DFT results

α-cristobalite SiO2(101) with 4.9 single silanols per nm², O atom (in Cl3H3HfO4Ta; bonded to Ta and Hf; accepting an H bond from O) of the adsorbed product of the step Ta-O-H* + HfCl4 → Ta-O-HfCl3* + HCl (earlier: TaCl5 binds at O-H and loses Cl as HCl, then H2O replaces the grafted group's Cl with OH, releasing HCl (four times)), coverage 0.61 per nm²
functional: r²SCAN ΔSCF on r²SCAN+rVV10 geometries
remark: its lab check passed, but had no case like this; the product may have lower forms
E_B(O 1s) (adsorbate-free surface E_vac = 0, calibrated to one experimental line): 536.43 eV
O 1s chemical shift referenced to the substrate's own O 1s line: -1.55 eV
O 1s BE shift from the substrate line (initial-state part only): -0.35 eV
final-state relaxation term in BE(O 1s) − BE(substrate O 1s): -1.20 eV